Within r2SCAN, Ba2Au6Ga (P-3m1) is found to have a width of the photon-energy range with hyperbolic dispersion of 0.00 eV and a mean interband ε″ (800–2500 nm) of 32.
Rh₄Ni₄Fe (I4/mmm) was studied in r2SCAN, where its mean interband ε″ (800–2500 nm) equals 67.
Y₂VO₈P (I-4m2) was studied in r²SCAN shifted to the HSE06 gap, where its direct-transition absorption onset at α = 1 × 10⁴ cm⁻¹ equals 4.95 eV, its calculated excess of the optical onset over the energy gap equals 0.28 eV, its direct-transition absorption onset at α = 10 × 10⁴ cm⁻¹ equals 5.30 eV, its direct optical absorption coefficient α at λ = 589 nm equals 0.00 per μm and its limiting efficiency of a 0.5-micrometre-thick solar cell based on the direct absorption spectrum equals 0.0 %.
Within r²SCAN+rVV10, PdNaCl₄ (P2₁/c) is found to have an in-plane effective electron mass m*_e,∥ of 30 m_e, a density of states effective mass for electrons of 10 m_e, a N_C (300 K) of 8.4e+20 cm⁻³, an E(next same-spin CB) − E(lowest CB) of 0.00 eV, a hole eff. mass of 17 m_e and a hole eff. mass (in-plane) of 18 m_e.
GaCu₃Sc₂ (R-3m) was studied in r2SCAN, where its width of the photon-energy range with hyperbolic dispersion equals 0.00 eV and its mean interband ε″ (800–2500 nm) equals 41.
Within r2SCAN, InAg₃Ba₃ (Cmcm) is found to have a bulk modulus of 30 GPa.
CuRhZrHf (Amm2) was studied in r2SCAN, where its Bader volume averaged over Hf sites equals 14.6 Å³, its Bader volume averaged over Zr sites equals 14.7 Å³, its Bader volume averaged over Rh sites equals 22.7 Å³ and its Bader volume averaged over Cu sites equals 18.4 Å³.
Within r2SCAN, Ir₂La₃Si₄ (C2/m) is found to have a reflectivity for light of wavelength 450 nm of 43 %, a reflectivity for light of wavelength 550 nm of 48 %, a reflectivity for light of wavelength 633 nm of 50 % and a reflectivity for light of wavelength 650 nm of 49 %.